r2SCAN+rVV10 gives the etch step (*N)2SiF2 + HF(g) + HF(g) → (*N)SiF3 + *NH + HF(g) (HF breaking the Si-N back bond, with a second HF as the proton's relay; once the site has reacted with 1 HF; the site also has a dative bond to *NH2) on (0001) surface of β-Si3N4 with 6.0 NH2 nm⁻² and 6.0 NH nm⁻² (in-plane supercell area: 1.50 nm2) (remark: a proton is already shared or passed in the adsorbed state) a zero-point correction to the co-adsorption energy of both molecules before reaction of 0.17 eV.
r2SCAN+rVV10 predicts that the etch step (*O)3Si(OH) + HF(g) + NH3(g) → (*O)3SiF + H2O(g) + NH3(g) (HF replacing OH, with NH3 as the proton's relay) on amorphous SiO2 with 4.1 OH per nm² (at a site where one Si atom starts bonded to O at 1.60, O at 1.63, O at 1.64, O at 1.64 Å, 1.45 nm² cell) (remark: a proton is already shared or passed in the adsorbed state; one patch of a glass that a learned potential made; one site of one small amorphous model; the surface is metastable, as it has a lower form) has a zero-point correction to the co-adsorption energy of both molecules before reaction of 0.18 eV.